KAlTi2O6 [C2/c], (110) surface, 13.5 Å film by DFT (PBEsol) → valence band maximum below the vacuum level 6.09 eV
Rb2K2BeAs2, thin (11-20)-oriented layer, slab thickness of about 8 Å, indexed in the ordered cell, Be atoms nearest the surface replaced with Fe by HISS → valence band maximum below the vacuum level 2.95 eV
orthorhombic sodium carbide (010) surface [Immm, orthorhombic], 10.8 Å thick layer by r2SCAN+D3(BJ) → valence band maximum below the vacuum level 5.40 eV
PbSn2S2Se [Cmc21], (110) surface, 5.7 Å film by r2SCAN meta-GGA → valence band maximum below the vacuum level 5.04 eV
FrLuSe2, thin (11-20)-oriented layer, slab thickness of about 8 Å, indexed in the ordered cell, Fr atoms nearest the surface replaced with Tl by r2SCAN meta-GGA → valence band maximum below the vacuum level 5.18 eV
monoclinic BeHg5Te6 (010) surface [Cm, monoclinic], 6.7 Å thick layer by BLYP → valence band maximum below the vacuum level 4.79 eV
rhombohedral NiSnBi (11-20) surface [R-3m, rhombohedral], 4.2 Å thick layer by HSE06 hybrid DFT → valence band maximum below the vacuum level 4.36 eV
Li2CaAg2As2 [R-3m], (11-20) surface, 11.0 Å film by r2SCAN meta-GGA → valence band maximum below the vacuum level 4.32 eV
monoclinic cobalt phosphoselenide (100) surface [P21/c, monoclinic], 16.6 Å thick layer by r2SCAN meta-GGA → valence band maximum below the vacuum level 5.07 eV
Sr3SSe2 [P-3m1], (11-20) surface, 6.5 Å film by DFT (PBEsol) → valence band maximum below the vacuum level 3.78 eV
monoclinic ordered PbS0.25Se0.75 (001) surface [P21/m, monoclinic], 12.1 Å thick layer by DFT (PBEsol) → valence band maximum below the vacuum level 4.41 eV
tetragonal AgCd2GaS4 (100) surface [I-42m, tetragonal], 11.5 Å thick layer by r2SCAN meta-GGA → valence band maximum below the vacuum level 6.52 eV
tetragonal BaCuBi (110) surface [I41md, tetragonal], 10.0 Å thick layer by r2SCAN+SOC → valence band maximum below the vacuum level 3.34 eV
Mg3ZnO4 [P4/nmm], (100) surface, 6.0 Å film by DFT (PBEsol) → valence band maximum below the vacuum level 4.57 eV
monoclinic Tl2ReCl2Br4 (110) surface [C2/m, monoclinic], 11.5 Å thick layer by SCAN+rVV10 (remark: not the ground state) → valence band maximum below the vacuum level 6.14 eV
orthorhombic LiCaBi (100) surface [Pnma, orthorhombic], 11.5 Å thick layer by HSE06 hybrid DFT (remark: doubtful: the cell's symmetry or starting geometry may have kept it from a lower structure) → valence band maximum below the vacuum level 3.70 eV
stannite Cu2HgSiTe4 [I-42m], (100) surface, 15.2 Å film by HSE06 hybrid DFT → valence band maximum below the vacuum level 5.00 eV
tetragonal Ba2Sr2P2O (100) surface [I4/mmm, tetragonal], 12.1 Å thick layer by r2SCAN+D4 → valence band maximum below the vacuum level 2.24 eV
orthorhombic yttrium(III) telluride (001) surface [Fddd, orthorhombic], 6.4 Å thick layer by HSE06 hybrid DFT → valence band maximum below the vacuum level 5.22 eV
ZnMoO4 [P2/c], (001) surface, 7.3 Å film by HSEsol → valence band maximum below the vacuum level 8.64 eV
monoclinic ordered PbS0.2Te0.8 (010) surface [C2/m, monoclinic], 4.5 Å thick layer by HSEsol+SOC → valence band maximum below the vacuum level 4.89 eV
WSSe, nanosheet by r2SCAN meta-GGA → valence band maximum below the vacuum level 5.58 eV
Zn5S3Se2 [Imm2], (100) surface, 7.7 Å film by r2SCAN meta-GGA → valence band maximum below the vacuum level 6.18 eV
monoclinic Ba2SnTe3 (001) surface [C2/c, monoclinic], 9.0 Å thick layer by WC → valence band maximum below the vacuum level 3.72 eV
monoclinic RbSbO2 (001) surface [C2/c, monoclinic], 4.7 Å thick layer by BEEF-vdW → valence band maximum below the vacuum level 4.62 eV
tetragonal ordered Cd0.2Zn0.8S0.6Se0.4 (100) surface [I-4m2, tetragonal], 3.9 Å thick layer by vdW-DF-C09 → valence band maximum below the vacuum level 5.44 eV
tetragonal BaGd2PdO5 (101) surface [P4/mbm, tetragonal], 8.7 Å thick layer by r2SCAN meta-GGA → valence band maximum below the vacuum level 4.15 eV
monoclinic ordered MoSe1.6Te0.4 [Cm, monoclinic], nanosheet, number of layers: 2 by DFT-LDA → valence band maximum below the vacuum level 5.09 eV
Ga2PAs, (010) film, about 14 Å thick ({11-20} on the underlying hexagonal axes) by r2SCAN meta-GGA → valence band maximum below the vacuum level 5.08 eV
AuTlS2 [P4/mbm], (100) surface, 3.7 Å film by HISS+SOC → valence band maximum below the vacuum level 5.88 eV
monoclinic bismuth bromide [P21/c, monoclinic], nanosheet, 1 ML by PBE0@PBE → valence band maximum below the vacuum level 8.11 eV
orthorhombic ZrSnS3Se [Pmn21, orthorhombic], nanosheet, number of layers: 2 by rVV10 (remark: doubtful) → valence band maximum below the vacuum level 6.40 eV